Computed values

At the r2SCAN on HSE06 geometries level, the gallium–magnesium complex (Ga_Al–Mg_Al) in α-aluminum(III) oxide (No. 167) (charge +1, spin 1, about C1 symmetry, nucleus: O with 3 Al at 1.88 to 2.06 Å and 1 Mg at 2.34 Å, with the most spin) shows a quadrupole coupling eQVzz/h of ¹⁷O of -9.69 MHz and a net spin on the atom (in its Voronoi cell) of 0.603 electrons. According to r2SCAN on HSE06 geometries, the germanium–hafnium complex (Ge_Zr–Hf_Zr) in baddeleyite (zirconium(IV) oxide) (charge -1, spin 1/2, about C1 symmetry, nucleus: O with 3 Zr at 2.09 to 2.17 Å, 2.58 Å from the atom with the most spin) (remark: this charge is never the stable one) has a quadrupole coupling eQVzz/h of ¹⁷O of 0.53 MHz and a net spin on the atom (in its Voronoi cell) of 0.071 electrons. At the r2SCAN on HSE06 geometries level, a rhodium dopant on a magnesium site (Rh_Mg) in magnesium monoxide (MgO) (charge +2, spin 1/2, about D4h symmetry, nucleus: O with 6 Mg at 2.09 to 2.13 Å, 3.62 Å from the atom with the most spin, mean of 8 alike) shows a quadrupole coupling eQVzz/h of ¹⁷O of -0.15 MHz and a net spin on the atom (in its Voronoi cell) of 0.004 electrons. At the r2SCAN on HSE06 geometries level, Hf on Si's site next to Sn on Si's site in alpha-quartz SiO2 (P3221) (charge -1, spin 1/2, about C1 symmetry, nucleus: O with 1 Si at 1.58 Å and 1 Sn at 2.02 Å, 2.02 Å from the atom with the most spin) (remark: a lower, rearranged state exists) shows a quadrupole coupling eQVzz/h of ¹⁷O of 3.80 MHz and a net spin on the atom (in its Voronoi cell) of 0.159 electrons.